1. orthorhombic BaAuSeF (Cmme): r²SCAN+rVV10 enthalpy of formation -2.25 eV per atom